formula, symmetry, case, functional, remark, result
amorphous Pd80Si20, -, -, r²SCAN, not checked against measurements; a learned potential made the glass, density 10.20 g/cm³; rough bulk modulus 170 GPa
reaction Mo(CH2CHCH2)Cp(CO)2* → Mo(CH2CHCH2)(CO)2* + (Cp)* on Mo(110) precovered with 1.7 (Cp) per nm², -, lateral cell area: 1.75 nm², rev-vdW-DF2, "this method missed its lab check on clean surfaces' barriers; an adsorbed state may be short-lived; a lower path may have been missed; only an estimate, as no saddle converged; DFT didn't follow the whole path", forward activation barrier from the adsorbed reactant 2.62 eV
reaction SnHF2(g) → SnF2(g) + H(g), -, -, ωB97M-V//ωB97X-D3(BJ), not checked against measurements, bond dissociation energy D_0 0.81 eV
gas-phase ligand exchange TiCpCl3 + Si2H6 → TiHCpCl2 + SiH3SiH2Cl, -, -, r2SCAN-D4//ωB97X-D3(BJ), not checked against measurements, H(TS) − H(separated reactants) at 298 K on the singlet (S = 0) surface 103.5 kJ mol⁻¹
an O vacancy holding one H in amorphous Ga-Zn oxide (Ga:Zn = 5:1), -, "charge +1, with H bonded to Ga at 1.58 Å, Ga at 1.76 Å, and 2.29 Å from the nearest O", r²SCAN, a learned potential made the glass; this method's wavenumbers just missed their lab check, harmonic ν_max of H 2055 cm⁻¹; QB(H) -0.48 e
XeF2 on chlorinated monoclinic HfO2(-111) with 2.3 terminal and 6.9 bridging Cl per nm², -, "molecular adsorbate, areal density 0.76 nm⁻²", r2SCAN+rVV10, "at best metastable, as a reacted form is lower in r2SCAN+rVV10", surface distortion energy 0.02 eV; molecular deformation energy on adsorption 0.00 eV; interaction energy of the deformed adsorbate and surface -0.37 eV; non-local van der Waals contribution to the adsorption energy -0.18 eV; adsorption-induced change in zero-point energy 0.01 eV; highest adsorbate harmonic frequency 543 cm⁻¹
rutile GeO2, P42/mnm, "vacancy of O, charge +1, spin 1/2, about C2v symmetry, nucleus: O with 3 Ge at 1.88 to 1.90 Å, 1.9 Å from the atom with the most spin, mean of 4 alike", HSE06, this charge is never the stable one, p-orbital spin population in the atom's PAW sphere 0.023 electrons
rock-salt ZrN, Fm-3m, "He migration by the interstitial mechanism, path: the lowest for long-range travel", GGA-PBEsol, not checked against measurements, "lowest principal value of the elastic dipole difference, saddle point minus orientation-averaged ground state (positive = expansive) -6.2 eV; intermediate principal value of the saddle-point elastic dipole tensor relative to the orientation-averaged ground state (positive = expansive) 8.5 eV; highest principal value of the activation elastic dipole tensor (saddle point minus orientation-averaged ground state, positive for expansion) 10.1 eV"
Si(110) surface with its remaining dangling bonds terminated by H, -, "reaction H2O(g) → OH* + H* (dissociative adsorption) at two bonded surface atoms (bare Si and bare Si), lateral cell area of 1.25 nm²", transition-state theory on HSE06-D3(BJ)//r2SCAN+rVV10 with a ωB97M-V cluster correction, r2SCAN+rVV10 missed its lab check on barriers, "common logarithm of the barrier-crossing frequency per free site, in s⁻¹, from the gas at 1 Torr and 400 °C 4.0; common logarithm of the barrier-crossing frequency per free site, in s⁻¹, from the gas at 1 Torr and 600 °C 3.6; common logarithm of the barrier-crossing frequency per free site, in s⁻¹, from the gas at 1 Torr and 800 °C 3.4; common logarithm of the barrier-crossing frequency per free site, in s⁻¹, from the gas at 1 Torr and 1000 °C 3.3; log10 k_ads→TS (k in s⁻¹) at 400 °C 8.3; log10 k_ads→TS (k in s⁻¹) at 600 °C 9.3"
the gas-phase dissociative electron attachment e⁻ + SnMe3Cl → SnMe3⁻ + Cl, -, -, B2GP-PLYP-D3(BJ)//ωB97X-D3(BJ), not checked against measurements, thermodynamic threshold energy at 0 K 2.68 eV
beta-silicon nitride, -, "H_{N} defect, neutral defect at the N site (Wyckoff 2c, threefold axis), with H relaxing away from the lattice site", HSE06, "its small supercell probably lowers the symmetry; rough, as an atom is too loosely held to be harmonic", on-site IFC of H (softest axis) 1.8 eV/Å²; on-site force constant of H along the intermediate principal axis 3.0 eV/Å²; on-site spring constant k_max of hydrogen in the direction of greatest stiffness 24.2 eV/Å²
"lone titanium (Ti) atom on free-standing monolayer h-BN with an isolated B vacancy, lattice stretched 2% in both in-plane directions", -, TS for passing through the sheet, r2SCAN+rVV10, -, "atom–sheet distance, measured from the sheet's mid-plane 0.05 Å; net atomic charge of Ti from Bader analysis 1.68 e; Ti magnetic moment (Hirshfeld) 0.88 Bohr magnetons; net spin moment 1 Bohr magnetons; shortest Ti–N distance d_min 1.82 Å; sheet distortion energy (E_dist) 0.83 eV"
alpha-quartz SiO2, P3221, "interstitial Ar, with the pure elements as reservoirs", HSE06, a lower state may be missing; not checked against measurements, defect formation energy E^f for a mid-gap Fermi level 3.33 eV; favoured charge state with the Fermi energy at the middle of the band gap 0.00 e; defect formation energy at the valence band maximum (q = 0) 3.33 eV
amorphous Al2O3 with 7.2×10¹⁴ OH/cm², -, "reaction [C2H5O]* + Hf(NMe2)4 → NMe2* + [C2H5O]Hf(NMe2)3 (Hf(NMe2)4 = tetrakis(dimethylamido)hafnium) at a full inhibitor layer of ethanol (bound by EtOH + OH* → C2H5O* + H2O; 5.4 per nm²), less one molecule per cell,, slab cell with a surface area of 1.11 nm²", ωB97M-V//r2SCAN+rVV10, not checked against measurements; one patch of a glass that a learned potential made; the slab has a lower form, adsorbed-product state energy with respect to the isolated reactants -0.74 eV
"PH3 on Si-terminated RhSi(011) (MnP prototype, axes b < a < c)", -, -, detailed balance with unit sticking on r2SCAN+rVV10//rev-vdW-DF2, the same calculation in rev-vdW-DF2 missed its lab check on binding energies, lg(k_des/s⁻¹) at T = 200 °C 3.9; lg(k_des/s⁻¹) at T = 300 °C 5.9; lg(k_des/s⁻¹) at T = 400 °C 7.4
P42/nmc tetragonal ZrO2 containing 12.5% lanthanum and 12.5% tantalum on the metal sites, -, "relaxed lattice parameters and positions (zero stress), one Zr24La4Ta4O64 SQS, no configurational averaging", LDA, "the same calculation in r2SCAN+rVV10 missed its lab check; the tetragonal cell is distorted, and is tetragonal only on average", average low-frequency dielectric constant at constant strain 35.0; lowest principal static dielectric constant at constant strain 27.1; intermediate principal static κ at fixed strain 37.6; largest principal static dielectric constant at fixed strain 40.2